Computed values

the aqueous cleavage of the Si-Si bond of SiF-Si at a corner of a ten-atom cage cut from silicon and capped with H, as on a (111) face (a cluster model of silicon) by NH2O⁻, 3 further explicit waters, etchant at 1 mol/L, associative path
functional: ωB97M-V/SMD//B3LYP-D4
remark: this method missed its lab check
Gibbs free energy barrier at 25 °C (largest rise from the reactants or any preceding minimum): 45.2 kJ mol⁻¹
log10 of the pseudo-first-order Eyring rate constant per bond in s⁻¹ at 25 °C and 1 mol/L etchant: 4.9

dimerized Si(100)-(2×1) slab with one Si–OH and one Si–H bond per dimer (all Si–OH on the same side of the row), band of the antisymmetric C-H stretch of CH2 bonded to C and N (the lower in wavenumber of 2 such; one mode per cell) at the reacting site after the step O-H* + Hf(NEtMe)4 → O-Hf(NEtMe)3* + HNEtMe, 1.2 nm² surface cell
functional: r2SCAN+rVV10
remark: not checked against measurements; the product may have lower forms
IR intensity per cell with the field normal to the surface: 7.7 km/mol

w-aluminium nitride, Si replacing Al next to the N self-interstitial, charge +1, spin 1/2, about Cs symmetry, nucleus: Al with 5 N at 1.85 to 2.20 Å, 2.2 Å from the atom with the most spin, mean of 2 alike
functional: r2SCAN on HSE06 geometries
e²qQ/h of ²⁷Al: 11.9 MHz
atomic spin population (Voronoi partitioning): 0.017 electrons

polar orthorhombic (Pca21) Hf0.5Zr0.5O2 with La on 6.25% of the cation sites and Ta on 6.25% of the cation sites, (001) film at -2% biaxial strain, one quasi-random Hf14Zr14La2Ta2O64 cell, uniform polarization reversal with oxygen crossing the cation planes, through Pbcm
functional: PBEsol
remark: not checked against measurements
polarisation switching barrier: 121.7 meV per formula unit
total energy change on polarization reversal with the dopant configuration frozen: -0.2 meV per formula unit
ferroelectric polarization Ps along c, half of the total reversal 2P_s: 67.7 μC/cm2